DFT results

O5Ta2 (Cm), shear strain of +1.5% between the [010] and [001] directions
functional: r2SCAN
mean NN distance: 1.938 Å
minimum first-shell distance around Ta: 1.861 Å
largest Ta–ligand distance in the first coordination shell: 2.337 Å

ordered W0.75Mo0.25Ge0.5Si1.5 (C2/m), ε_biax = -3% in the (100) plane
functional: PBEsol
density of states within about 0.4 eV of the Fermi energy: 0.155 states/eV per atom